## CuGa3P2Se2 in P-4m2
r2SCAN meta-GGA results
E_form: -0.54 eV per atom

## BaSrSmSbO6 in F-43m
r2SCAN meta-GGA results
E_form: -2.85 eV per atom

## SrLaCuGaO5 in Cc
r2SCAN+rVV10 results
E_form: -2.56 eV per atom

## RbCO2N4 in P-1
HSE06 hybrid DFT results
E_form: -0.10 eV per atom